Computed values

1. tetragonal Hf2NbPd9 (P4/mmm), neutral Hf vacancy defect, 24-atom supercell: DFT-PBEsol electronic density of states near the Fermi level (within about 0.4 eV) 0.303 states/eV per atom
2. tetragonal ScCuGa2 (P4/mmm), Ti substituting for Sc, 1/8 substitution: DFT-PBEsol substitution energy 0.2 eV
3. trigonal CaMgCu2P2 (P-3m1), neutral native Ca interstitial, supercell size: 24 atoms, reference: pure elements: DFT-HSE06 (remark: doubtful: it includes the strain energy of another functional's geometry) formation enthalpy 2.8 eV
4. CuZrP2 (P4/nmm), (100) surface, 5.3 Å film: DFT-HSE06 workfunction 4.6 eV
5. A15 Nb3Al (Pm-3n): MS-B86bl electronic density of states near the Fermi level (within about 0.4 eV) 1.231 states/eV per atom
6. tetragonal Nb6MoCr (I4/mmm): SevenNet-0 (machine-learned potential) arithmetic mean of the Voigt and Reuss shear moduli 10.30 GPa, Young's modulus E in the Hill approximation 30.37 GPa, elastic constant C11 215.5 GPa, elastic constant C12 209.4 GPa, elastic constant C13 172.9 GPa, elastic constant C33 222.9 GPa
7. RaPdO3 (P63mc), neutral Pd vacancy, 30-atom cell, from the pure elements: DFT-PBEsol formation enthalpy 4.7 eV
8. triclinic Ta2MnSe4 (P-1), neutral Mn vacancy defect, 28-atom supercell: DFT-r2SCAN electronic density of states near the Fermi level (within about 0.4 eV) 0.353 states/eV per atom, DOS spin polarization near E_F 11.96 %, net spin magnetisation per cell 4.502 μB, highest spin moment of any atom 4.164 μB
9. orthorhombic PdPt3Ge2 (Pmc2_1): DFT-HSE06 theoretical bandgap energy 0.0 eV
10. cubic ordered Mg0.75Hg0.25Te (P-43m), P substituting for Te, 1/16 substitution: DFT (LDA) (remark: doubtful: it includes the strain energy of another functional's geometry) substitution energy 1.7 eV
11. U2SiGeO8 (I-4): HISS (remark: doubtful) theoretical bandgap energy 0.0 eV
12. Hg2Mg5CdTe8 (Pm): DFT-PBEsol theoretical density 5.085 g/cm3, average distance from each atom to its closest neighbor 2.794 Å, cell parameter a 7.925 Å, lattice parameter b 4.589 Å, unit cell dimension c 15.11 Å, β (conventional cell) 100.2 °
13. orthorhombic ordered Sr0.5Ca2.5V2O7 (Amm2): DFT-PBEsol (remark: doubtful: the cell and its end members may not have kept one structure) energy relative to the composition-weighted average of Sr3V2O7 and Ca3V2O7 in their I4/mmm forms 8.438 meV/atom
14. rhombohedral ordered ScTe0.5S0.5 (R3m): DFT-r2SCAN (remark: doubtful: the average over energy may be far from the value at the Fermi level itself, and can even change the other way) electronic density of states near the Fermi level (within about 0.4 eV) 0.377 states/eV per atom
15. tetragonal Zr4AuGa (P4/mcc), neutral Ga vacancy defect, supercell size: 24 atoms, reference: pure elements: DFT-HSE06 (remark: doubtful: it includes the strain energy of another functional's geometry) formation enthalpy 2.8 eV
16. monoclinic Rb2CaZn2Se3S (Cm): SevenNet-0 (machine-learned potential) arithmetic mean of the Voigt and Reuss shear moduli 11.33 GPa, Young's modulus E in the Hill approximation 29.22 GPa, highest zone-center phonon frequency of the computed cell 213.6 cm^-1, energy relative to the composition-weighted average of Rb2CaZn2Se4 and Rb2CaZn2S4 in their C2/m forms 6.847 meV/atom, ν (Hill average) 0.290, polycrystalline P-wave velocity 3.101 km s⁻¹
17. trigonal ZrRh3Zn2 (P-3m1), (10-10) surface, film thickness 3.8 Å: DFT-r2SCAN workfunction 4.1 eV
18. fluorite-type CoSi2 (Fm-3m), Re substituting for Si, 1/16 substitution: DFT-HSE06 electronic density of states near the Fermi level (within about 0.4 eV) 0.230 states/eV per atom
19. cubic Ta5W3 (Im-3m): DFT-r2SCAN theoretical density 17.69 g/cm3, average distance from each atom to its closest neighbor 2.810 Å, cell parameter a 6.490 Å, average distance d_avg from W to the 8 nearest atoms 2.810 Å, average distance d_avg from Ta to the 8 nearest atoms 2.810 Å
20. V2Sn (I4/mmm): DFT-r2SCAN ΔE_f -0.1 eV per atom
21. tetragonal CaCoMnGe2 (I-4m2), (100) surface, film thickness 3.9 Å: DFT-r2SCAN (remark: doubtful: it includes the strain energy of another functional's geometry) surface energy γ 1.2 J m⁻²
22. tetragonal Ni3Cu (P4/mmm), (110) surface, film thickness 8.7 Å: DFT-PBEsol electronic density of states near the Fermi level (within about 0.2 eV) 1.538 states/eV per atom, DOS spin polarization near E_F -75.48 %, highest spin moment of any atom 0.752 μB
23. tetragonal TaFe2Ni9 (P4/mmm), neutral Ni vacancy defect (site 1 of 4), 48-atom supercell: r2SCAN+rVV10 electronic density of states near the Fermi level (within about 0.4 eV) 0.573 states/eV per atom, DOS spin polarization near E_F -48.51 %, net spin magnetisation per cell 41.14 μB, highest spin moment of any atom 3.296 μB
24. trigonal ordered Ga0.5Al0.5Se0.5S0.5 (P3m1), neutral S vacancy defect, supercell size: 36 atoms, reference: pure elements: DFT (LDA) (remark: doubtful: it includes the strain energy of another functional's geometry) formation enthalpy 4.1 eV
25. orthorhombic BaZnO2 (Pnma), (100) surface, film thickness 9.0 Å: PET-OMAD-S (machine-learned potential) surface energy γ 0.9 J m⁻²
26. orthorhombic CsCdZn3As3 (Pmm2), neutral native Zn interstitial, supercell size: 32 atoms, reference: pure elements: DFT-r2SCAN formation enthalpy 2.1 eV
27. rhombohedral Ga6AlAs6Sb (R3m), neutral As vacancy defect (site 5 of 6), 42-atom supercell: DFT-PBEsol theoretical electronic gap between occupied and empty levels 0.000 eV
28. monoclinic Ga3Al3P4As2 (Cm), neutral Al vacancy defect (next to 3 As and 1 P), supercell size: 36 atoms, reference: pure elements: DFT-HSE06 (remark: doubtful: it includes the strain energy of another functional's geometry) formation enthalpy 5.1 eV
29. triclinic BeCd3Zn2Te6 (P1), neutral Te vacancy defect (site 4 of 6), 24-atom supercell: DFT-r2SCAN average nearest-neighbor outward relaxation at the defect site -0.108 Å, largest displacement magnitude among host-lattice atoms 0.837 Å
30. orthorhombic Ti6WIr5 (Cmmm): DFT-HSE06 theoretical bandgap energy 0.0 eV
31. trigonal Zr3C2N (P-3m1): DFT-PBEsol electronic density of states near the Fermi level (within about 0.2 eV) 0.181 states/eV per atom, arithmetic mean of the Voigt and Reuss shear moduli 183.4 GPa, Young's modulus E in the Hill approximation 440.7 GPa, elastic constant C11 487.4 GPa, elastic constant C12 123.0 GPa, elastic constant C13 131.3 GPa
32. monoclinic Sc3In2GaN6 (Pm): DFT-r2SCAN cell parameter a 4.539 Å, lattice parameter b 4.535 Å, unit cell dimension c 7.110 Å